| Formula | Space group | Method | Energy of mixing from CdHgSSe and CdHgSTe in the P3m1 structure [meV/atom] |
|---|---|---|---|
| trigonal Hg3Cd3S3TeSe2 | P31m | DFT-r2SCAN | -0.933 |